First-principles data

Calculations on a Zn atom (bonded to 4 O; 3.38 Å from the defect) at an O vacancy (charge 0; the missing O was bonded to 3 Ga and 1 Zn; nearest metals Ga at 1.6 Å, Ga at 1.7 Å, Ga at 2.1 Å, Zn at 2.4 Å and Ga at 3.1 Å) in amorphous Ga-Zn-O with Ga:Zn = 1:2 with HSE06 on r2SCAN geometries (remark: such values missed their lab check; a learned potential made the glass; the sign means little, as η is near 1) yield a ⁶⁷Zn quadrupole coupling constant (C_Q) of 19.5 MHz. Calculations on the gas-phase reaction Ta(N(CH3)2)5 + Si2H6 → TaH(N(CH3)2)4 + CH3N(CH3)SiH2SiH3 with transition-state theory with Eckart tunneling on PBE0-D3(BJ)//ωB97X-D3(BJ) (remark: not checked against measurements) yield a log10 of the high-pressure-limit rate constant (cm³ molecule⁻¹ s⁻¹) at 100 °C of -20.5, a log10 of the high-pressure-limit rate constant (cm³ molecule⁻¹ s⁻¹) at 200 °C of -19.5, a log10 of the high-pressure-limit rate constant (cm³ molecule⁻¹ s⁻¹) at 300 °C of -18.8 and a log10 of the high-pressure-limit rate constant (cm³ molecule⁻¹ s⁻¹) at 400 °C of -18.3. Calculations on an N atom (bonded to 2 C and Hf) of intact adsorbed HfCp(NMe2)3 on adsorbate-free Rh(111) (coverage 1.01 per nm²) with r2SCAN+rVV10 (remark: partly dissociated, with a bond stretched by over 18%) yield a d(N–C) of 1.45 angstrom, a d(N–Hf) of 2.11 angstrom and a z − z(top heavy atom of the adsorbate-free surface) of 4.5 angstrom. Calculations on Lu on Hf's site next to S on O's site in monoclinic HfO2 (P21/c) (charge 0, spin 1/2, on the O site with 3 Hf at a mean 2.08 Å, about C1 symmetry) with r2SCAN on HSE06 geometries (remark: this charge is never the stable one) yield a total spin population on the Hf atoms of 0.00 electrons, a total spin population on the Lu atoms of 0.02 electrons, a total spin population on the O atoms of 0.44 electrons and a total spin population on the S atoms of 0.54 electrons. Calculations on nitrogen substituting for oxygen near the interface of amorphous Al2O3 on amorphous InGaZn4O7 (0.0 Å into the amorphous Al2O3 from interface 1, at a site bonded to 2 Al + 2 Zn) with hybrid DFT (HSE06) (remark: one site in one model; a metastable level; this method missed its lab check) yield a (0/-1) charge transition level above the VBM of amorphous InGaZn4O7 of 1.39 eV, an energy from the 0/-1 transition level up to the amorphous InGaZn4O7 CBM of 1.08 eV, a (0/-1) charge transition level above the VBM of amorphous Al2O3 of 1.25 eV and an energy from the 0/-1 transition level up to the amorphous Al2O3 CBM of 4.19 eV. Calculations on an O atom (neighbours In at 2.15 Å (which has 6 O), In at 2.16 Å (5 O), In at 2.19 Å (5 O), In at 2.33 Å (4 O); 2.47 Å from the defect) at an O vacancy holding two H (charge 0; as two H on metals; the missing O was bonded to 4 In; nearest metals In at 2.0 Å, In at 2.2 Å, In at 2.3 Å, In at 2.4 Å and In at 3.3 Å) in non-crystalline In2O3 with r2SCAN ΔSCF (remark: not checked against measurements; a learned potential made the glass) yield a core-electron binding energy shift ΔCEBE of O 1s from the O mean in the defect-free film of 0.00 eV. Calculations on gaseous InH2(NMe3) (name: dihydrido(trimethylamine)indium) with G0W0@ωB97X-D3(BJ)//ωB97X-D3(BJ) (remark: not checked against measurements) yield an ionization energy of occupied level 13, counted from the highest, degenerate levels grouped of 23.2 eV, an ionization energy of occupied level 14, counted from the highest, degenerate levels grouped of 23.8 eV and an ionization energy of occupied level 15, counted from the highest, degenerate levels grouped of 29.6 eV. With DFT (r2SCAN), we obtain for nitrogen substituting for oxygen near the interface of amorphous Al2O3 on amorphous InGaZnO4 (2.5 Å into the amorphous InGaZnO4 from interface 1) (remark: one site in one model; one charge is only metastable; the glass itself may hold the carrier; includes a wider rearrangement of the stack; its depth differs with its charge; the same calculation in HSE06 missed its lab check) a (+4/+3) charge transition level above the VBM of amorphous InGaZnO4 of 2.36 eV. Calculations on the gas-phase oxidative addition Rh(C2H4)(acac) + CH3OH → RhH(C2H4)(CH3O)(acac) (acac: acetylacetonate) with ωB97X-D3(BJ) yield a Hirshfeld partial charge on Rh in the reaction product of 0.48 e. With DD-PBE0 on HSE06 geometries, we obtain for Ru at the Si position in 4H-SiC (4H polytype, charge +1, spin 1/2, on the hexagonal site of Si, about C1 symmetry) (remark: sensitive to the k-mesh) a total spin population on the C atoms of 0.18 electrons, a total spin population on the Ru atoms of 0.67 electrons and a total spin population on the Si atoms of 0.14 electrons. Calculations on a Zn atom (bonded to 5 O; 3.37 Å from the defect) at interstitial H (charge -1; as H on metal; nearest metals Ga at 1.6 Å, Zn at 2.2 Å, Zn at 2.6 Å, Ga at 3.1 Å and Ga at 3.2 Å) in amorphous In-Ga-Zn oxide (In:Ga:Zn = 1:2:1) with DFT (r2SCAN) (remark: not checked against measurements; a learned potential made the glass; usually not the lowest form at this charge; includes a lasting rearrangement of the glass; without the cell's charged background, about 0.2 eV higher per unit of positive charge; with the core hole its sign may differ) yield an initial-state Zn 1s core-level binding energy shift relative to the Zn average in the defect-free film of -0.57 eV and an initial-state contribution to the Zn 1s binding energy shift, referenced to the same atom with no defect present of -0.46 eV. With LAK on r2SCAN geometries, we obtain for an O atom (bonded to 4 Zn at 1.98 to 2.02 Å) in amorphous In-Zn-O with In:Zn = 1:2 (defect-free, quenched sample 5) (remark: such values missed their lab check; a learned potential made the glass) an oxygen-17 quadrupolar coupling C_Q of -2.40 MHz. Calculations on the Au interstitial in corundum-type Ga2O3 with DFT (r2SCAN) (remark: the guest may have taken a host atom's site; this charge state isn't settled) yield a nearest-neighbor Au-O distance (charge state +3) of 2.08 angstrom. Calculations on phosphorus vacancy near the heterointerface of pseudomorphic In0.5Ga0.5As grown on InP(001) (5.2 Å into the InP from interface 1, at a site bonded to 4 In) with hybrid DFT (HSE06) (remark: one site in one model; this method missed its lab check) yield an isotropic HFCC (115In) of the atom with the largest spin population, charge state +2 of 336.5 MHz. Calculations on a free-standing (111) slab, 1.82 nm thick, of AlOs (#221) (21 atomic layers, both faces Al-terminated) with DFT (r2SCAN) (remark: this method missed its lab check on elements' work functions) yield a work function Φ of 4.82 eV. With r2SCAN on r2SCAN+rVV10 geometries, we obtain for a Ga atom (bonded to 3 Cu of the surface) of reacted GaI3 (split into GaI (on Cu) and 2 × I (on Cu)) on bare Cu(111) (coverage 1.14 per nm²) (remark: other products may be lower) a Bader effective charge of gallium in the ground state of 0.38 e, a final-state Bader charge of Ga, including the core-hole charge of 0.30 e and a ΔN_Bader of the adsorbate (core-hole state minus ground state, overestimates charge transfer) of 1.03.